First-principles data

Compound	Space group	Case	Method	Remark	Result
ordered Zn0.25Hg0.75S	Amm2	-	PBEsol	-	highest phonon frequency at q = 0 for the cell used in the calculation 310.5 cm^-1; excess enthalpy over a mechanical mixture of P42/mnm ZnS and P42/mnm HgS 21.12 meV atom⁻¹
In5GaAs3PSb2	P1	+1.2% biaxial strain in the (010) plane	r2SCAN	without LO-TO splitting	ω_max(Γ) 299 cm^-1